Relaxed structures from a DFT study of an O vacancy near the interface of amorphous Al2O3 on ZnO(11-20)

They can include metastable forms and reference structures, such as a clean host or a free molecule. Learned potentials proposed many of the starting structures, and made any amorphous part.

A periodic cell (Al50O138Zn64, charge +2), relaxed in r2SCAN:
252
Lattice="11.2082 0 0 0 10.4233 0 0 0 24.4161" pbc="T T T"
Zn 7.515 2.718 0.246
O 3.93 7.174 0.515
O 9.681 1.753 0.586
Zn 3.817 5.173 0.614
O 7.556 10.069 0.585
Zn 9.55 10.221 0.598
O 7.544 4.637 0.678
O 3.776 2.092 0.844
Zn 1.858 2.631 0.796
O 1.855 4.629 0.758
O 9.455 7.3 0.847
Zn 1.976 7.922 0.775
Zn 7.619 7.961 0.827
O 1.991 9.823 0.804
Zn 3.736 0.084 0.932
Zn 9.3 5.269 0.959
O 6.725 2.106 2.188
Zn 6.636 5.222 2.242
Zn 4.817 7.82 2.249
Zn 6.727 0.149 2.293
Zn 10.342 2.536 2.255
O 4.728 4.664 2.282
O 4.877 9.811 2.333
O 10.38 9.785 2.35
Zn 1.03 10.413 2.349
O 1.035 1.979 2.397
Zn 4.879 2.698 2.389
O 10.402 4.534 2.385
O 1.112 7.193 2.441
O 6.675 7.219 2.365
Zn 10.467 7.83 2.44
Zn 1.033 5.24 2.47
Zn 7.617 2.646 3.844
O 9.475 1.979 3.939
O 7.582 4.618 3.923
Zn 3.876 5.243 3.946
O 3.905 7.221 3.909
O 7.615 9.806 3.89
Zn 3.906 10.421 3.944
Zn 9.481 0.001 3.961
O 3.91 1.982 3.952
Zn 2.031 2.584 3.978
O 2.026 4.564 4.011
Zn 9.458 5.186 4.003
O 9.482 7.167 4.023
Zn 7.615 7.821 3.972
Zn 2.039 7.851 4.024
O 2.032 9.82 3.987
Zn 6.715 0.005 5.513
O 6.723 1.986 5.519
Zn 10.441 2.582 5.534
Zn 4.838 7.814 5.532
O 1.104 1.967 5.618
Zn 4.853 2.609 5.554
O 4.827 4.588 5.557
O 10.434 4.561 5.608
Zn 1.092 5.192 5.615
Zn 6.698 5.211 5.553
O 1.095 7.172 5.638
O 6.702 7.19 5.623
Zn 10.432 7.797 5.612
O 4.851 9.789 5.555
O 10.437 9.776 5.583
Zn 1.093 10.412 5.59
Zn 7.677 2.59 7.115
O 7.668 9.774 7.126
Zn 3.908 10.409 7.143
O 9.542 1.947 7.198
O 3.933 1.964 7.19
Zn 2.063 2.582 7.21
O 2.049 4.561 7.232
O 7.648 4.568 7.18
Zn 3.913 5.196 7.174
Zn 9.519 5.173 7.224
O 3.91 7.175 7.179
Zn 2.037 7.791 7.232
Zn 7.645 7.803 7.222
O 2.047 9.768 7.212
Zn 9.533 10.39 7.208
O 9.506 7.153 7.262
Zn 4.896 7.805 8.737
Zn 6.744 10.408 8.714
O 6.784 1.963 8.79
Zn 4.915 2.591 8.758
Zn 10.507 2.565 8.773
O 4.884 4.566 8.794
Zn 1.129 5.152 8.844
Zn 6.744 5.214 8.783
Zn 10.432 7.755 8.846
O 10.479 9.729 8.847
O 4.879 9.778 8.757
Zn 1.125 10.396 8.812
O 1.168 1.951 8.885
O 10.461 4.544 8.866
O 1.092 7.138 8.89
O 6.759 7.189 8.927
Zn 3.924 0.006 10.322
Zn 7.757 2.64 10.327
O 7.747 9.735 10.275
O 9.607 1.916 10.434
O 4.031 1.978 10.421
O 7.666 4.612 10.421
Zn 3.966 5.129 10.404
O 3.94 7.117 10.35
Zn 2.112 7.778 10.399
O 2.077 9.735 10.415
Zn 2.153 2.557 10.472
O 2.087 4.547 10.466
Zn 9.569 5.071 10.52
Zn 9.596 10.36 10.473
O 9.539 7.081 10.596
Zn 7.68 7.793 10.553
Zn 6.885 0.04 11.839
Zn 4.782 7.763 11.928
Zn 10.681 7.815 11.9
O 5.011 9.794 11.879
O 6.851 2.008 12.031
Zn 10.706 2.325 11.986
Zn 4.907 2.553 12.086
O 10.58 4.358 12.107
O 4.965 4.572 12.092
Zn 6.863 5.219 12.129
O 1.39 1.807 12.185
Zn 1.224 5.078 12.157
O 10.558 9.707 12.159
Zn 1.288 10.281 12.157
O 1.259 7.149 12.259
O 6.636 7.224 12.382
O 8.011 9.45 13.097
O 8.162 4.274 13.23
O 2.759 9.396 13.207
O 9.349 1.592 13.408
Al 7.822 2.541 13.449
O 2.489 4.174 13.374
O 3.784 6.795 13.408
O 3.836 1.583 13.452
Al 4.256 10.293 13.459
Al 4.028 5.036 13.573
Al 2.328 7.764 13.601
Al 2.232 2.401 13.818
Al 9.897 4.468 13.791
Al 6.905 8.295 13.819
Al 9.593 9.874 13.832
O 0.519 2.895 14.346
O 0.081 5.515 14.373
O 5.737 9.688 14.369
O 11.092 0.167 14.599
O 9.842 8.121 14.56
O 6.767 1.986 14.766
Al 10.412 1.844 14.897
O 4.905 4.233 14.857
O 1.347 8.106 15.076
O 9.476 3.521 15.221
Al 11.133 7.066 15.164
O 7.33 7.418 15.31
Al 6.846 0.296 15.377
Al 1.249 4.322 15.363
O 8.583 10.304 15.476
O 2.421 0.372 15.699
O 2.498 2.964 15.731
O 2.666 5.525 15.729
Al 1 9.834 15.744
Al 6.158 3.216 15.95
Al 8.88 7.762 16.149
O 6.875 4.852 16.237
Al 3.761 4.139 16.257
O 4.872 7.716 16.297
Al 6.178 6.477 16.466
O 10.244 6.681 16.616
O 10.203 1.668 16.659
Al 3.163 1.48 16.875
O 4.642 2.664 16.895
Al 9.973 3.409 16.933
O 0.316 4.331 16.904
O 6.287 0.105 17.006
Al 3.372 6.735 16.992
Al 9.43 0.066 17.118
O 11.084 9.62 17.193
O 7.301 2.725 17.32
O 4.564 5.389 17.421
O 8.646 8.762 17.58
Al 4.983 9.097 17.64
O 1.673 6.837 17.74
O 3.899 0.039 17.851
Al 7.432 4.584 17.909
Al 0.111 5.918 18.012
O 7.151 6.574 17.986
Al 7.004 1.252 18.225
O 9.191 4.436 18.175
O 2.137 1.608 18.421
O 3.872 7.843 18.432
O 8.643 0.689 18.617
O 2.782 4.168 18.808
Al 7.572 8.081 18.843
Al 11.115 8.996 18.886
Al 4.499 4.521 19.034
Al 1.315 3.07 19.09
O 10.624 7.295 19.139
O 6.136 9.126 19.102
Al 2.814 0.158 19.222
O 6.25 4.161 19.202
Al 2.349 7.653 19.173
O 10.832 2.409 19.295
O 1.633 9.247 19.311
O 0.386 4.759 19.424
Al 9.956 3.962 19.785
O 6.264 1.482 19.896
Al 9.675 1.26 20.075
O 10.386 9.954 20.176
O 8.628 2.769 20.293
Al 5.719 10.262 20.442
Al 6.955 3.139 20.52
O 2.154 6.644 20.503
O 8.118 7.739 20.471
Al 2.297 4.819 20.683
Al 9.751 6.97 20.694
O 3.915 10.31 20.652
O 1.762 3.042 20.85
O 4.167 4.749 20.768
O 9.461 5.231 20.932
O 6.856 4.393 21.792
O 11.025 7.663 21.768
O 6.636 9.659 21.823
O 10.15 1.191 21.947
O 1.381 0.175 22.01
Al 10.879 9.931 21.956
Al 5.263 5.092 22.102
O 5.442 6.853 22.135
Al 7.085 7.796 22.109
Al 1.641 1.982 22.203
Al 1.587 7.101 22.166
Al 3.132 10.121 22.346
O 1.806 5.271 22.373
Al 8.634 4.946 22.537
O 2.92 8.28 22.535
O 3.293 1.588 22.716
O 8.494 6.82 22.748
O 8.76 3.287 23.092
Al 10.109 2.272 23.365
Al 4.568 7.93 23.408
O 10.163 9.244 23.447
O 0.665 2.791 23.489
O 4.606 4.181 23.494
O 6.118 1.584 23.621
O 10.275 5.32 23.608
Al 10.217 7.384 23.568
O 4.512 9.817 23.57
Al 6.356 10.174 23.6
Al 4.547 2.405 23.669
Al 0.82 5.068 23.78
O 6.387 8.254 23.801
O 0.856 6.989 23.923

A periodic cell (Al50O138Zn64), relaxed in r2SCAN:
252
Lattice="11.2082 0 0 0 10.4233 0 0 0 24.4161" pbc="T T T"
Zn 7.538 2.728 0.261
O 3.924 7.189 0.51
O 9.682 1.768 0.567
O 7.553 4.68 0.598
Zn 3.818 5.194 0.63
O 7.564 10.097 0.576
Zn 9.559 10.234 0.593
O 1.862 4.644 0.742
O 1.981 9.849 0.739
O 3.791 2.105 0.845
Zn 1.881 2.658 0.81
O 9.469 7.319 0.841
Zn 1.978 7.939 0.781
Zn 7.636 7.997 0.853
Zn 3.723 0.099 0.961
Zn 9.3 5.299 0.978
O 6.747 2.131 2.136
Zn 6.656 5.23 2.209
Zn 6.736 0.173 2.304
Zn 10.357 2.543 2.251
O 4.747 4.675 2.264
O 6.685 7.224 2.348
Zn 4.83 7.83 2.271
O 4.89 9.822 2.316
O 10.391 9.795 2.319
Zn 1.043 10.415 2.332
O 1.044 1.98 2.373
Zn 4.898 2.712 2.402
O 10.414 4.541 2.357
O 1.129 7.206 2.422
Zn 1.04 5.255 2.476
Zn 10.483 7.844 2.453
Zn 7.625 2.647 3.837
O 3.922 1.978 3.927
O 9.479 1.976 3.903
O 7.591 4.619 3.873
O 3.92 7.219 3.904
O 2.044 9.818 3.945
O 7.622 9.805 3.867
Zn 9.488 0 3.952
Zn 2.043 2.581 3.975
O 2.043 4.56 3.983
Zn 3.893 5.243 3.953
Zn 9.468 5.184 4.003
O 9.493 7.163 3.999
Zn 2.057 7.848 4.032
Zn 7.627 7.819 3.973
Zn 3.92 10.417 3.96
O 6.723 1.967 5.472
Zn 10.445 2.57 5.517
O 4.839 4.574 5.544
Zn 6.711 5.196 5.533
O 4.858 9.771 5.55
O 10.447 9.759 5.54
Zn 6.722 10.41 5.519
O 1.106 1.95 5.581
Zn 4.855 2.595 5.556
O 10.45 4.548 5.577
Zn 1.11 5.178 5.613
O 1.115 7.158 5.617
O 6.715 7.172 5.591
Zn 4.849 7.795 5.562
Zn 10.449 7.78 5.612
Zn 1.103 10.396 5.574
Zn 7.668 2.559 7.094
O 7.662 4.538 7.141
O 7.664 9.749 7.125
O 3.926 1.939 7.164
O 9.533 1.921 7.15
Zn 2.057 2.558 7.191
O 2.063 4.535 7.213
Zn 3.927 5.175 7.181
Zn 9.532 5.156 7.21
O 9.53 7.133 7.241
O 3.931 7.154 7.199
Zn 2.057 7.772 7.231
Zn 7.664 7.774 7.202
O 2.05 9.749 7.182
Zn 3.915 10.382 7.159
Zn 9.533 10.364 7.173
O 6.753 1.919 8.742
Zn 4.892 2.566 8.747
Zn 10.492 2.551 8.725
Zn 6.743 5.173 8.746
Zn 6.727 10.363 8.726
O 4.877 4.544 8.811
O 10.482 4.525 8.842
Zn 1.15 5.141 8.833
Zn 10.482 7.725 8.839
Zn 4.888 7.773 8.797
O 4.86 9.747 8.777
O 10.466 9.704 8.803
Zn 1.115 10.368 8.787
O 1.149 1.928 8.851
O 1.151 7.122 8.891
O 6.759 7.146 8.873
Zn 7.704 2.588 10.287
O 7.672 9.7 10.348
Zn 3.9 10.38 10.349
O 4.011 1.941 10.403
O 9.553 1.895 10.369
Zn 2.15 2.553 10.411
O 7.671 4.557 10.384
Zn 3.982 5.172 10.417
Zn 2.159 7.759 10.425
O 2.039 9.722 10.407
Zn 9.525 10.341 10.378
O 2.108 4.541 10.473
Zn 9.565 5.082 10.473
O 4.032 7.15 10.493
Zn 7.711 7.734 10.459
O 9.574 7.077 10.553
Zn 10.666 2.34 11.858
Zn 6.729 10.375 11.901
O 6.801 1.969 12.01
Zn 10.576 7.834 11.993
O 4.885 9.773 11.977
O 1.322 1.848 12.136
Zn 4.865 2.547 12.051
O 10.556 4.335 12.087
O 4.93 4.574 12.145
Zn 1.182 5.124 12.094
Zn 6.861 5.139 12.064
Zn 4.946 7.77 12.122
O 10.431 9.798 12.108
Zn 1.197 10.299 12.089
O 1.215 7.158 12.232
O 6.896 7.119 12.398
O 8.145 4.227 13.248
O 2.582 9.462 13.262
O 7.81 9.569 13.334
O 9.312 1.593 13.414
O 3.709 1.669 13.403
Al 7.755 2.51 13.413
O 2.4 4.263 13.462
O 3.732 6.837 13.459
Al 4.09 10.362 13.54
Al 3.994 5.079 13.606
Al 2.239 7.792 13.573
Al 2.142 2.455 13.72
Al 9.497 10.123 13.708
Al 9.891 4.401 13.77
Al 7.808 7.843 13.754
O 9.644 7.787 13.89
O 0.48 2.895 14.351
O 0.027 5.483 14.37
O 11.026 0.148 14.581
O 5.361 9.979 14.609
O 6.775 1.966 14.767
Al 10.388 1.843 14.923
O 4.905 4.287 14.902
Al 10.869 7.068 14.984
O 1.113 8.085 14.994
Al 6.818 0.182 15.283
O 9.474 3.511 15.255
Al 1.28 4.381 15.288
O 7.468 7.262 15.396
O 8.625 10.35 15.506
O 2.351 0.342 15.748
Al 0.944 9.801 15.704
O 2.47 2.987 15.754
O 2.695 5.557 15.771
Al 6.102 3.151 15.915
Al 3.738 4.151 16.286
O 4.901 7.681 16.299
O 6.872 4.77 16.372
Al 6.138 6.399 16.496
O 10.196 6.726 16.567
O 10.283 1.687 16.701
Al 3.123 1.489 16.843
Al 8.596 7.38 16.784
O 4.612 2.679 16.911
Al 10.091 3.432 16.909
O 0.361 4.418 16.873
Al 3.407 6.768 16.995
O 6.379 10.371 17.008
Al 9.455 0.071 17.112
O 11.098 9.628 17.192
O 7.219 2.537 17.306
O 4.602 5.418 17.464
Al 5.016 9.145 17.557
O 3.934 0.087 17.843
O 1.717 6.888 17.752
O 8.741 8.821 17.769
Al 7.46 4.178 17.907
O 7.259 6.817 17.908
Al 0.2 5.943 17.988
O 9.192 4.355 18.151
Al 6.983 1.093 18.256
O 2.143 1.625 18.431
O 3.909 7.907 18.427
O 8.668 0.71 18.638
O 2.803 4.187 18.819
Al 11.106 8.999 18.866
Al 4.528 4.507 19.038
Al 7.548 8.263 18.973
Al 1.343 3.077 19.116
O 10.629 7.276 19.115
Al 2.827 0.169 19.2
O 6.28 4.125 19.221
Al 2.396 7.698 19.183
O 6.1 9.227 19.167
O 1.633 9.267 19.314
O 10.867 2.416 19.357
O 0.392 4.767 19.396
Al 9.972 3.969 19.79
O 6.27 1.482 19.941
Al 9.687 1.265 20.082
O 10.395 9.948 20.181
O 8.632 2.784 20.28
O 2.182 6.664 20.496
O 8.121 7.765 20.528
Al 5.671 10.307 20.52
Al 6.966 3.118 20.579
Al 2.34 4.843 20.689
Al 9.761 6.97 20.686
O 3.879 10.341 20.674
O 4.203 4.769 20.766
O 1.803 3.073 20.863
O 9.458 5.239 20.93
O 6.859 4.41 21.804
O 11.033 7.658 21.752
O 10.134 1.192 21.943
O 6.635 9.674 21.852
O 1.367 0.204 22.026
Al 10.877 9.944 21.955
Al 5.275 5.111 22.122
O 5.446 6.872 22.148
Al 1.649 2.008 22.211
Al 1.59 7.114 22.165
Al 7.088 7.81 22.162
O 1.816 5.29 22.364
Al 3.107 10.14 22.378
O 2.917 8.298 22.529
Al 8.637 4.96 22.57
O 3.291 1.607 22.727
O 8.493 6.824 22.771
O 8.756 3.28 23.056
Al 10.11 2.285 23.354
Al 4.565 7.952 23.423
O 10.159 9.246 23.43
O 0.656 2.829 23.467
O 4.598 4.196 23.491
O 6.12 1.604 23.584
O 10.278 5.324 23.6
Al 10.222 7.39 23.571
O 4.508 9.834 23.57
Al 6.351 10.195 23.62
Al 4.552 2.421 23.677
Al 0.821 5.069 23.771
O 6.381 8.269 23.826
O 0.858 6.998 23.91

A periodic cell (Al50O138Zn64, charge +1, net moment 1 μB), relaxed in r2SCAN:
252
Lattice="11.2082 0 0 0 10.4233 0 0 0 24.4161" pbc="T T T"
Zn 7.531 2.716 0.263
O 3.922 7.18 0.522
O 9.681 1.758 0.574
O 7.551 4.653 0.639
Zn 3.817 5.183 0.632
O 7.563 10.082 0.589
Zn 9.557 10.224 0.594
Zn 1.873 2.644 0.807
O 1.86 4.633 0.75
O 9.467 7.306 0.849
Zn 1.973 7.928 0.781
O 1.983 9.836 0.763
O 3.785 2.096 0.854
Zn 7.634 7.977 0.852
Zn 3.725 0.089 0.96
Zn 9.302 5.282 0.972
O 6.738 2.114 2.16
Zn 6.649 5.222 2.228
Zn 6.733 0.158 2.308
Zn 10.351 2.536 2.252
O 4.74 4.667 2.278
Zn 4.827 7.821 2.27
O 4.885 9.812 2.329
O 10.388 9.787 2.33
Zn 1.038 10.41 2.34
O 1.04 1.975 2.383
Zn 4.892 2.703 2.403
O 10.412 4.534 2.369
O 1.125 7.197 2.433
O 6.683 7.217 2.362
Zn 1.039 5.245 2.476
Zn 10.48 7.835 2.451
Zn 7.623 2.642 3.842
O 3.918 1.975 3.941
O 9.479 1.973 3.915
O 7.591 4.613 3.897
O 3.919 7.216 3.916
O 7.62 9.801 3.882
Zn 2.04 2.578 3.976
O 2.039 4.558 3.995
Zn 3.888 5.24 3.957
Zn 9.467 5.181 4.004
O 9.493 7.161 4.011
Zn 2.055 7.845 4.032
Zn 7.626 7.815 3.977
O 2.041 9.815 3.96
Zn 3.916 10.414 3.961
Zn 9.486 10.419 3.954
O 6.723 1.969 5.489
Zn 10.445 2.572 5.52
Zn 6.708 5.198 5.543
Zn 6.72 10.411 5.523
O 1.106 1.953 5.593
Zn 4.856 2.596 5.558
O 4.837 4.576 5.555
O 10.448 4.55 5.588
Zn 1.107 5.181 5.616
O 1.115 7.16 5.629
O 6.715 7.174 5.606
Zn 4.85 7.797 5.563
Zn 10.45 7.782 5.614
O 4.857 9.773 5.557
O 10.446 9.761 5.552
Zn 1.101 10.399 5.58
Zn 7.672 2.565 7.1
O 7.665 9.754 7.131
O 3.929 1.944 7.174
O 9.537 1.927 7.161
Zn 2.06 2.563 7.195
O 2.062 4.541 7.221
O 7.662 4.543 7.154
Zn 3.926 5.18 7.187
Zn 9.532 5.161 7.214
O 3.933 7.158 7.206
Zn 2.059 7.778 7.235
Zn 7.667 7.779 7.209
O 2.05 9.754 7.19
Zn 3.914 10.388 7.16
Zn 9.533 10.37 7.179
O 9.532 7.138 7.25
Zn 10.498 2.556 8.734
Zn 6.728 10.37 8.729
O 6.76 1.926 8.751
Zn 4.899 2.571 8.752
O 4.879 4.549 8.815
O 10.483 4.53 8.846
Zn 1.151 5.145 8.839
Zn 6.744 5.178 8.755
Zn 10.487 7.731 8.844
Zn 4.894 7.778 8.8
O 10.47 9.71 8.807
O 4.864 9.75 8.774
Zn 1.117 10.374 8.794
O 1.155 1.934 8.858
O 1.154 7.125 8.895
O 6.765 7.151 8.884
Zn 7.715 2.584 10.3
O 7.678 9.707 10.339
Zn 3.906 10.383 10.349
O 4.018 1.944 10.403
O 9.565 1.895 10.377
Zn 2.157 2.553 10.423
O 7.677 4.554 10.383
Zn 3.984 5.169 10.426
Zn 2.165 7.758 10.432
O 2.05 9.721 10.402
Zn 9.533 10.339 10.39
O 2.11 4.542 10.471
Zn 9.568 5.084 10.481
O 4.037 7.146 10.489
O 9.579 7.081 10.549
Zn 7.716 7.744 10.472
Zn 10.68 2.341 11.871
Zn 6.742 10.368 11.915
O 6.809 1.966 12.015
Zn 10.577 7.818 12.009
O 4.899 9.762 11.958
O 1.334 1.839 12.135
Zn 4.873 2.54 12.062
O 10.562 4.339 12.083
O 4.938 4.567 12.141
Zn 1.194 5.114 12.11
Zn 6.864 5.128 12.068
Zn 4.947 7.762 12.126
O 10.459 9.79 12.103
Zn 1.216 10.292 12.097
O 1.225 7.151 12.22
O 6.895 7.106 12.38
O 8.155 4.227 13.242
O 2.604 9.444 13.25
O 7.876 9.519 13.26
O 9.317 1.596 13.405
O 3.722 1.651 13.398
Al 7.76 2.513 13.422
O 2.418 4.244 13.446
O 3.737 6.825 13.45
Al 4.11 10.347 13.531
Al 4 5.068 13.609
Al 2.243 7.78 13.572
Al 2.157 2.441 13.738
Al 7.825 7.817 13.742
Al 9.502 10.144 13.687
Al 9.901 4.404 13.771
O 9.65 7.687 13.859
O 0.487 2.885 14.342
O 0.056 5.464 14.368
O 11.023 0.141 14.576
O 5.414 9.962 14.563
O 6.778 1.971 14.773
Al 10.395 1.841 14.923
O 4.911 4.278 14.901
Al 10.879 7.043 14.986
O 1.11 8.08 14.981
O 9.481 3.508 15.25
Al 6.811 0.199 15.317
Al 1.283 4.366 15.299
O 7.469 7.257 15.388
O 8.611 10.338 15.485
O 2.351 0.339 15.729
O 2.477 2.975 15.74
Al 0.942 9.795 15.703
O 2.699 5.545 15.766
Al 6.106 3.153 15.923
Al 3.742 4.14 16.288
O 4.898 7.68 16.304
O 6.876 4.769 16.369
Al 6.138 6.396 16.494
O 10.197 6.712 16.563
O 10.27 1.675 16.693
Al 3.124 1.473 16.843
Al 8.596 7.367 16.78
O 4.613 2.664 16.905
Al 10.086 3.421 16.915
O 0.363 4.4 16.878
Al 3.408 6.756 17.001
O 6.363 10.38 17.023
Al 9.445 0.058 17.104
O 11.094 9.62 17.186
O 7.223 2.541 17.311
O 4.604 5.407 17.46
Al 5.012 9.128 17.58
O 1.716 6.879 17.749
O 3.919 0.065 17.839
O 8.732 8.814 17.756
Al 7.46 4.187 17.912
O 7.261 6.805 17.907
Al 0.201 5.934 17.991
O 9.193 4.355 18.151
Al 6.984 1.099 18.267
O 2.142 1.617 18.426
O 3.912 7.883 18.439
O 8.668 0.701 18.635
O 2.804 4.179 18.816
Al 11.107 8.996 18.864
Al 4.527 4.505 19.044
Al 7.551 8.253 18.975
Al 1.343 3.07 19.114
O 10.629 7.272 19.11
Al 2.823 0.162 19.203
O 6.279 4.123 19.224
Al 2.392 7.687 19.186
O 6.1 9.213 19.174
O 10.865 2.41 19.346
O 1.632 9.258 19.312
O 0.393 4.761 19.399
Al 9.973 3.962 19.79
O 6.27 1.475 19.948
Al 9.688 1.258 20.079
O 10.395 9.942 20.182
O 8.632 2.778 20.282
O 2.174 6.654 20.5
O 8.124 7.756 20.532
Al 5.672 10.298 20.526
Al 6.966 3.113 20.58
Al 2.336 4.834 20.694
Al 9.766 6.965 20.68
O 3.879 10.333 20.676
O 4.199 4.76 20.772
O 1.798 3.063 20.863
O 9.459 5.234 20.928
O 6.858 4.402 21.809
O 11.029 7.647 21.757
O 10.135 1.188 21.945
O 6.632 9.664 21.861
O 1.366 0.194 22.031
Al 10.875 9.937 21.958
Al 5.273 5.102 22.126
Al 1.647 1.999 22.213
O 5.443 6.863 22.156
Al 1.588 7.105 22.169
Al 7.085 7.799 22.166
O 1.819 5.28 22.371
Al 3.107 10.131 22.378
O 2.914 8.289 22.538
Al 8.638 4.952 22.559
O 3.289 1.598 22.734
O 8.484 6.81 22.783
O 8.754 3.278 23.068
Al 10.107 2.277 23.358
Al 4.561 7.942 23.428
O 10.157 9.236 23.435
O 0.657 2.818 23.475
O 4.601 4.187 23.501
O 6.118 1.592 23.606
O 10.278 5.315 23.603
Al 10.219 7.379 23.573
O 4.505 9.825 23.578
Al 6.35 10.183 23.629
Al 4.549 2.411 23.684
Al 0.822 5.059 23.775
O 6.377 8.259 23.836
O 0.855 6.988 23.917
